Crystal  Symmetry  lab value  Theory  Theoretical band gap [eV]
Sc6CoSe2  P-62m, hexagonal  -  DFT-r2SCAN  0.00
CuAl2-type Zr2Fe  -  band gap 0 eV (C16, a metal, no gap)  DFT-r2SCAN  0.00